First-principles data

With r2SCAN, we obtain for boundary diffusion of O in hcp Ru along the (10-12)[1-210] symmetric tilt boundary (remark: this method missed its lab check) an E(substitutional O) − E(most stable O state there) of 0.47 eV and an energy of O in the interstitial position above its ground-state configuration there of 0.00 eV.

Calculations on O diffusion along the coincidence interface of Rh(111) with Ta-terminated WC-type TaN(0001) (matched at 16:13 surface cells, rotated by 13.9°, TaN strained by 1.5% and 1.5%) with PBEsol (remark: the same calculation in r2SCAN missed its lab check; an idealized interface) yield an E(substitutional O) − E(most stable O state there) of 1.57 eV and an energy of O in the interstitial position above its ground-state configuration there of 0.00 eV.

Calculations on O diffusion along the coherent interface of Rh(111) with Ru(0001) (1:1 surface unit cells, twist angle 0°, in-plane strain in Ru of -0.6% and -0.6%) with PBEsol (remark: the same calculation in r2SCAN missed its lab check; an idealized interface) yield an E(substitutional O) − E(most stable O state there) of 0.00 eV and an energy of O in the interstitial position above its ground-state configuration there of 0.05 eV.

With RPBE, we obtain for O diffusion along the Σ13 (431)[-111] symmetric tilt grain boundary in bcc Mo (remark: the same calculation in r2SCAN missed its lab check) an E(substitutional O) − E(most stable O state there) of 0.54 eV and an energy of O in the interstitial position above its ground-state configuration there of 0.00 eV.

Calculations on O diffusion along the Σ11 (113)[1-10] symmetric tilt grain boundary in fcc Rh with PBEsol (remark: the same calculation in r2SCAN missed its lab check) yield an E(substitutional O) − E(most stable O state there) of 0.49 eV and an energy of O in the interstitial position above its ground-state configuration there of 0.00 eV.

Calculations on O diffusion along the Σ11 (113)[1-10] symmetric tilt grain boundary in fcc Cu with r2SCAN (remark: this method missed its lab check) yield an E(substitutional O) − E(most stable O state there) of 0.49 eV and an energy of O in the interstitial position above its ground-state configuration there of 0.00 eV.